DFT results

hydrogen-terminated Si(001) 2×1 surface, band of the Si-H stretch of SiH bonded to three Si (2 modes per cell) at the reacting site after the step H* + H* → H2(g) (with one atom from each of two neighbouring top atoms that aren't dimerised (SiH-H and SiH-H); each site atom also has an outer H), 2.4 nm² cell; r²SCAN+rVV10 (remark: the product may have lower forms); harmonic vibrational frequency of the band's lowest mode 2150 cm-1; ω$_{harm}$ (highest mode of the band) 2156 cm-1; harmonic IR band position for out-of-plane polarization 2156 cm-1; ν̃_harm for in-plane polarised light 2150 cm-1